Calculated properties

We ran TASK on neutral antisite As on the Pd sublattice ($\mathrm{As_{Pd}}$) (next to 3 As, 8 Pd and 1 Pt) in As$_{2}$Pd$_{8}$Pt (P-1) (33-atom cell) and found that its density of states within about 0.4 eV of the Fermi level is 0.551 states/eV per atom.
We ran HSE06 hybrid DFT on Hg on the Al site ($\mathrm{Hg_{Al}}$) (3-fold site) in Al$_{2}$Ga$_{2}$N$_{3}$P (R3m) (1 in 8) and found that its density of states within about 0.4 eV of the Fermi level is 0.040 states/eV per atom.